cubic elemental rhodium in No. 225, (100) biaxial tension, equal in-plane strains, zero out-of-plane normal stress
functional: r2SCAN
remark: run without spin, though a magnetic state lies lower at the highest stress
lowest phonon frequency (over a small supercell's wavevectors without the translations, negative if imaginary, at 4% biaxial strain): 2.47 THz
lowest phonon frequency (over a small supercell's wavevectors without the translations, negative if imaginary, at 6% biaxial strain): 1.51 THz

zinc-blende SiGe in F-43m, P on Ge's site next to a vacancy of Si, an ordered alloy, charge -2, spin 1/2, about Cs symmetry, nucleus: Si with 4 Ge at 2.41 to 2.47 Å, 2.47 Å from the atom with the most spin, mean of 2 alike
functional: PBEsol on HSE06 geometries
net spin on the atom (in its Voronoi cell): 0.059 electrons

amorphous In-Ga-O with In:Ga = 1:1, In atom (bonded to 4 O; 3.10 Å from the defect) at an O vacancy holding two H (charge 0; as two H on metals; the missing O was bonded to 2 In and 1 Ga; nearest metals Ga at 1.9 Å, In at 2.1 Å, In at 2.2 Å, Ga at 3.6 Å and In at 3.7 Å)
functional: r2SCAN
remark: not checked against measurements; a learned potential made the glass; with the core hole its sign may differ
initial-state In 1s binding-energy shift (relative to its element's mean in the defect-free film): 0.02 eV
initial-state In 1s binding-energy shift (relative to the same atom without the defect): 0.03 eV

decomposition of surface-bound CO to atomic C and O on the silicon-terminated (10-12) facet of NbSi2
functional: rev-vdW-DF2
remark: this method missed its lab check
activation barrier from the adsorbed reactant: 1.04 eV
energy of the transition state relative to the gas-phase reactant: -0.37 eV

amorphous AlF3 model, reaction Al* + 3 F* + 3 C2H6(g) → Al vacancy + Al(C2H5)3(g) + 3 HF(g) at a top Al atom (originally bonded to 5 F), A = 1.39 nm² per surface cell
functional: ωB97M-V//r2SCAN+rVV10
remark: r2SCAN+rVV10 missed its lab check on which materials etch; one site of one small amorphous model
overall reaction energy per atom removed: 10.28 eV

Cu3Sn in P63/mmc
functional: PBEsol
remark: not checked against measurements
Fermi surface area summed over both spins: 31.3 Å⁻²
mean Fermi velocity: 10.5 ×10⁵ m/s
density of states at the Fermi level: 0.258 states/(eV atom)

shorted capacitor of monoclinic (P21/c) Hf0.5Zr0.5O2 (001) between Si-ended CoSi2(001) electrodes, 8 cation planes thick, ordered alloy, clamped to the polar phase's lattice, twofold axis a along the polar phase's long axis, fluorite-type CoSi2 strained to fit the film, abrupt single-domain model
functional: LDA on r2SCAN+rVV10 geometries
remark: not checked against measurements; the electrode is strained by up to 5.1%
energy relative to the same capacitor with a polar film: -19 meV per formula unit
part of the energy relative to the polar capacitor that comes from the two interfaces and the field: 0.21 J/m²

single Fe atom on freestanding pristine monolayer 1H-MoSe2
functional: r2SCAN+rVV10
remark: this method missed its lab check
binding energy (at its deepest site, against the free atom, positive if bound): 1.67 eV
energy relative to the free atom (at the transition state for passing through): -0.77 eV
energy relative to bulk Fe (at its deepest site): 3.21 eV
energy relative to bulk Fe (at the transition state for passing through): 4.12 eV

bare TiN(100), reaction RuCp2 → C10H9Ru* + H* (by C-H scission, with the H going to the surface's N; RuCp2 = bis(cyclopentadienyl)ruthenium) at a full inhibitor layer of butanal (bound by butanal → C4H7O* + ½ H2; 5.6 per nm²), 1.78 nm² cell, gas at 10 Pa
functional: transition-state theory on r2SCAN+rVV10
remark: not checked against measurements; a spectator ligand has slipped on or left its metal; an unconfirmed saddle; the inhibitors move aside, over an unknown barrier; the product can fall back, so it assumes a further step that takes 1 s; with estimated vibrations
log10 of the net rate per site in s⁻¹, ignoring competing reactions (150 °C): -47.0
log10 of the net rate per site in s⁻¹, ignoring competing reactions (250 °C): -40.4
log10 of the net rate per site in s⁻¹, ignoring competing reactions (350 °C): -35.8

rutile TiO2 in P42/mnm, Al on Ti's site next to a vacancy of O, charge 0, spin 1/2, about C1 symmetry, nucleus: Ti with 6 O at 1.91 to 2.01 Å, 3.54 Å from the atom with the most spin
functional: r2SCAN on HSE06 geometries
remark: not checked against measurements
quadrupole coupling eQVzz/h of ⁴⁷Ti: 14.1 MHz

the reaction SiClF3* → SiClF2* + F* on Si-terminated C49-TiSi2(021) (axes a < c < b)
functional: harmonic transition-state theory on r2SCAN+rVV10//rev-vdW-DF2
remark: the same calculation in rev-vdW-DF2 missed its lab check on barriers; DFT didn't follow the whole path
log10 of the forward rate constant in s⁻¹ (200 °C): 5.8
log10 of the forward rate constant in s⁻¹ (300 °C): 6.9
log10 of the forward rate constant in s⁻¹ (400 °C): 7.6
log10 of the backward rate constant in s⁻¹ (300 °C, per site at unit coverages): 2.3
log10 of the reaction probability per collision from the gas (300 °C): -6.8

amorphous In2O3, O atom (bonded to 4 In at 2.18 to 2.31 Å), defect-free, quenched sample 3
functional: LAK on r2SCAN geometries
remark: such values missed their lab check; a learned potential made the glass
quadrupole coupling C_Q of ¹⁷O: -1.79 MHz